- amorphous In-Ga oxide (In:Ga = 1:5), O atom (bonded to 3 Ga; 1.71 Å from the defect) at interstitial H (charge +1; as a hydroxyl; nearest metals Ga at 2.2 Å, Ga at 2.5 Å, In at 2.6 Å, Ga at 2.8 Å and Ga at 3.0 Å): LAK on r2SCAN geometries (remark: such values missed their lab check; a learned potential made the glass) ¹⁷O quadrupole coupling C_Q (eQV_zz/h) 4.31 MHz
- amorphous indium-gallium oxide (1:2 In:Ga), O atom (bonded to 1 In and 2 Ga; 3.85 Å from the defect) at an O vacancy holding one H (charge -1; as H on metal; the missing O was bonded to 3 Ga; nearest metals Ga at 1.6 Å, In at 2.2 Å, Ga at 2.3 Å, Ga at 2.9 Å and Ga at 3.4 Å): HSE06 on r2SCAN geometries (remark: such values missed their lab check; a learned potential made the glass; metals trap two of the electrons, and in HSE06 such forms are almost never as stable as charge +1) ¹⁷O quadrupole coupling C_Q (eQV_zz/h) 5.69 MHz
- amorphous gallium-zinc oxide (1:1 Ga:Zn), O atom (bonded to 2 Ga and 1 Zn; 1.61 Å from the defect) at interstitial H (charge -1; as a hydroxyl; nearest metals Zn at 2.2 Å, Zn at 2.4 Å, Ga at 2.5 Å, Ga at 3.0 Å and Ga at 3.0 Å): LAK on r2SCAN geometries (remark: such values missed their lab check; a learned potential made the glass; metals trap two of the electrons; includes a lasting rearrangement of the glass) ¹⁷O quadrupole coupling C_Q (eQV_zz/h) -3.61 MHz
- a-In–Ga–Zn–O with cation ratio In:Ga:Zn = 3:1:1, O atom (neighbours Zn at 1.90 Å (which has 4 O), In at 2.09 Å (3 O), In at 2.19 Å (6 O); 3.41 Å from the defect) at an O vacancy with one H 3.6 Å away (charge -1; as H on metal; the missing O was bonded to 3 In; the metals nearest to the vacant site are Ga at 1.7 Å, In at 1.7 Å, In at 2.3 Å, In at 3.1 Å and In at 3.1 Å): LAK on r2SCAN geometries (remark: such values missed their lab check; a learned potential made the glass; it may ionize in a larger cell; metals trap two of the electrons, and in HSE06 such forms are almost never as stable as charge +1) ¹⁷O quadrupole coupling C_Q (eQV_zz/h) 4.68 MHz, η (EFG) 0.74
- a-In–Ga–Zn–O with cation ratio In:Ga:Zn = 2:3:1, O atom (bonded to 2 In and 1 Ga; 2.67 Å from the defect) at interstitial H (charge -1; as a hydroxyl; nearest metals Ga at 2.5 Å, In at 2.6 Å, In at 2.7 Å, In at 3.0 Å and In at 3.2 Å): r2SCAN (remark: such values missed their lab check; a learned potential made the glass; it may ionize in a larger cell; metals trap two of the electrons, and in HSE06 such forms are almost never as stable as charge +1) ¹⁷O quadrupole coupling C_Q (eQV_zz/h) 4.68 MHz, η (EFG) 0.02
- amorphous gallium-zinc oxide (2:1 Ga:Zn), O atom (bonded to 2 Ga and 1 Zn; 2.80 Å from the defect) at interstitial H (charge -1; as H on metal; nearest metals Ga at 1.6 Å, Ga at 2.5 Å, Ga at 2.9 Å, Ga at 3.0 Å and Ga at 3.2 Å): r2SCAN (remark: such values missed their lab check; a learned potential made the glass; usually not the lowest form at this charge) ¹⁷O quadrupole coupling C_Q (eQV_zz/h) 5.95 MHz, η (EFG) 0.49
- a-In–Ga–Zn–O with cation ratio In:Ga:Zn = 3:2:1, O atom (bonded to 3 In and 1 Ga; 2.78 Å from the defect) at interstitial H (charge -1; as H on metal; nearest metals In at 1.9 Å, In at 2.2 Å, In at 2.7 Å, In at 2.8 Å and Ga at 2.9 Å): LAK on r2SCAN geometries (remark: such values missed their lab check; a learned potential made the glass; usually not the lowest form at this charge) ¹⁷O quadrupole coupling C_Q (eQV_zz/h) -2.98 MHz
- a-In–Ga–Zn–O with cation ratio In:Ga:Zn = 1:4:1, O atom (bonded to 1 In and 2 Ga; 2.88 Å from the defect) at interstitial H (charge -1; as H on metal; nearest metals Zn at 1.7 Å, Zn at 1.7 Å, Ga at 2.6 Å, Ga at 3.1 Å and In at 3.3 Å): HSE06 on r2SCAN geometries (remark: such values missed their lab check; a learned potential made the glass; usually not the lowest form at this charge) ¹⁷O quadrupole coupling C_Q (eQV_zz/h) 5.29 MHz
- amorphous In-Ga oxide (In:Ga = 2:1), O atom (bonded to 3 In; 3.99 Å from the defect) at an O vacancy holding two H (charge +2; as one H on metal and a hydroxyl; the missing O was bonded to 1 In and 2 Ga; nearest metals Ga at 2.0 Å, Ga at 2.1 Å, In at 2.4 Å, In at 3.0 Å and Ga at 3.7 Å): LAK on r2SCAN geometries (remark: such values missed their lab check; a learned potential made the glass) ¹⁷O quadrupole coupling C_Q (eQV_zz/h) 4.07 MHz